Zn6Au2Y (space group P4/mmm, #123) was studied in DFT (r2SCAN), where its interband part of Im ε(ω) at a photon energy of 0.5 eV equals 69, its interband part of Im ε(ω) at a photon energy of 0.75 eV equals 37, its interband part of Im ε(ω) at a photon energy of 1 eV equals 37, its interband part of Im ε(ω) at a photon energy of 1.25 eV equals 20, its interband part of Im ε(ω) at a photon energy of 1.5 eV equals 19 and its interband part of Im ε(ω) at a photon energy of 2 eV equals 25.

CuCoSrGe2 (space group I-4m2, #119) was studied in DFT (r2SCAN), where its max. atomic-sphere spin moment ms equals 1.61 μ_B.

InMo6S8 (space group R-3) was studied in DFT (r2SCAN), where its plasma energy ħω_p equals 1.62 eV, its RMS Fermi velocity equals 2.03 ×10⁵ m/s, its ρ0λ product equals 40.9 ×10⁻¹⁶ Ω m², its ħω_p,min equals 1.44 eV, its highest plasma frequency ωp in any direction equals 1.95 eV and its resistivity scaling figure of merit ρλ for the best axis equals 28.6 ×10⁻¹⁶ Ω m².

Ti3Nd2BaO10 (space group Cmcm, #63) was studied in DFT (r2SCAN) (remark: 4f levels left out), where its rate of change of the band gap with pressure equals 1.4 meV/GPa, its calculated derivative of the band gap with respect to ln V equals -0.20 eV, its calculated direct band gap deformation potential ∂Eg,dir/∂ln V equals -0.14 eV and its incompressibility K equals 138 GPa.

Within DFT (r2SCAN), GaCr2V (space group P42/mmc, #131) is found to have a volume scaling exponent of the magnetic moment of 2.12 and an incompressibility K of 107 GPa.

NaAgO (space group I4/mmm) was studied in DFT (r2SCAN), where its sodium electric field gradient (Vzz) equals -1.82 ×10²¹ V/m², its EFG asymmetry (Na) equals 0.56, its Na NQCC (absolute value) equals 4.58 MHz, its highest ν_NQR(Na) equals 2.41 MHz, its silver electric field gradient (Vzz) equals -20.9 ×10²¹ V/m² and its EFG asymmetry (Ag) equals 0.13.

The 193Ir Mössbauer spectrum of Ir3GaAl2 (space group P4/mmm) was studied in DFT (r2SCAN), where its average isomer shift relative to Ir metal equals -0.79 mm/s.

Within DFT (r2SCAN), Ca2Ag4Zn3Ga (space group P-4m2) (remark: metallic, and in good metals electrons carry most of the heat) is found to have a K/G of 6.00, a longitudinal wave speed cL of 3.53 km/s, a speed of sound (transverse waves) of 1.30 km/s, an average elastic wave velocity vm of 1.48 km/s, a θD of 161 K and a glass limit of κ_lat of 0.46 W m-1 K-1.